{"formula": "adsorbate-free Co (0001) facet", "case": "surface Co atom (bonded to 9 Co, and to Cl and Si of the adsorbate; 0.1 Å above the adsorbate-free surface's top heavy atom; one of 2 alike) beside the adsorbed product of the step SiCl4 → SiCl3* + Cl*, coverage 1.19 per nm²", "xc": "r²SCAN+rVV10", "remark": "the product may have lower forms", "Co-Co bond length (min) [Å]": 2.43, "maximum bond distance r_max(Co–Co) [Å]": 2.52, "Co(surface)-Cl(adsorbate) bond distance [Å]": 2.52, "Co(surface)-Si(adsorbate) bond distance [Å]": 2.71}